Calculated properties

formula & symmetry & functional & maximum local magnetic moment [μB] & magnetic polarization J [T] & observed \\
\hline
KFeS2 & C2/c & r2SCAN+rVV10 & 3.21 & 0.00 & ordered moment 2.43 μB (for Fe, moment 13 deg from chain axis) \\